Simulation summary

r2SCAN predicts that the magnesium rhodium phosphide MgRh₅P (P4/mmm) has a density of states within about 0.2 eV of the Fermi level of 0.702 states/eV per atom.
LDA gives VSi2 (I4/mmm) a density of states within about 0.2 eV of the Fermi level of 0.397 states/eV per atom, a mean Fermi velocity of 5.072 10⁵ m/s and an energy relative to the P6422 structure of 72.73 meV/atom.